According to r2SCAN meta-GGA, ZrNbMn in I4mm has a mean spins with what they induce (Mn) of 2.44 μB. According to r²SCAN+U, CuIrAsO6 in C2/c has a mean spins with what they induce (Cu) of 1.6 μB and a mean spins with what they induce (Ir) of 1.4 μB.